Simulation summary

Crystal	Theory	Remark	Heat of reaction at 298 K (ΔH) [eV]
the reaction 10/3 Al(CH3CH(CH2)CH3)3(g) + RuCl4(g) → RuAl2(s) + 4/3 AlCl3(g) + 10 CH3C(CH2)CH3(g) + 5 H2(g)	ωB97M(2) with measured sublimation enthalpies and rev-vdW-DF2's formation energy of the solid	the same calculation in ωB97M-V missed its lab check	-1.96
Ni(CH2CHCH2)2(g) + 4 SiH4(g) → NiSi2(s) + 2 SiH3CH2CHCH2(g) + 5 H2(g)	ωB97M-V with measured sublimation enthalpies and rev-vdW-DF2's formation energy of the solid	this method missed its lab check	-3.33
the reaction 5 Ti(N(CH3)2)4(g) + 3 SiH3CH3(g) → Ti5Si3(s) + 20 CH3NCH2(g) + 13 H2(g) + 3 CH4(g)	ωB97M-V with measured sublimation enthalpies and rev-vdW-DF2's formation energy of the solid	this method missed its lab check	19.48
net reaction CoH(PF3)4 (gas) + 2 SiH3N(CH3)2 (gas) ⟶ CoSi2 (solid) + 4 PF3 (gas) + 2 CH3NCH2 (gas) + 9/2 H2 (gas)	ωB97M(2) with measured sublimation enthalpies and rev-vdW-DF2's formation energy of the solid	the same calculation in ωB97M-V missed its lab check	5.12